Within DFT-LDA, molybdenum on the zinc site (Mo_{Zn}) in stannite CZGS (site fraction 1/5) (remark: doubtful: the moment doesn't fit the electron count, so bands are partly filled on this k-mesh) is found to have a cell spin magnetic moment of 1.73 μ_B and a largest on-site spin moment of 0.929 μ_B.
Gd2Mo3O12 (space group P-421m) was studied in HSE06 hybrid DFT, where its calculated widest DOS gap near the Fermi level E_F equals 4.986 eV, its calculated energy of the lowest unoccupied state relative to the highest occupied state equals 4.986 eV and its largest on-site spin moment equals 6.926 μ_B.
Within r2SCAN meta-GGA, a neutral aluminum vacancy (V_{Al}) (next to 2 As and 2 Sb) in In3Al2AsSb4 (space group Imm2) (30 atoms per supercell) (remark: doubtful: the moment doesn't fit the electron count, so bands are partly filled on this k-mesh) is found to have a calculated widest DOS gap near the Fermi level E_F of 0.395 eV and a calculated energy of the lowest unoccupied state relative to the highest occupied state of 0.000 eV.
Within optB88-vdW, a freestanding sheet of Hf2S3Se (space group Pm) (layer count 1) is found to have a valence band maximum below the vacuum level of 6.27 eV.
the (11-20) CsMnVCl6 surface (space group P312) (9.5 Å thin film) was studied in WC, where its largest on-site spin moment equals 4.635 μ_B.
Within HSE06+D3, a freestanding sheet of Al2Te5 (space group C2/m) (layer count 1) is found to have a valence band maximum below the vacuum level of 5.32 eV.
Within r2SCAN+D3(BJ), chlorine on the oxygen site (Cl_{O}) (2-fold site) in ZnP2O4H4 (space group Pmma) (site fraction 1/16) is found to have a ΔE_sub of 4.46 eV.
Zr4TaNb3N8 (space group Amm2) was studied in r2SCAN meta-GGA, where its lattice parameter a equals 5.530 angstrom, its unit-cell parameter b equals 6.144 angstrom and its lattice constant c equals 10.65 angstrom.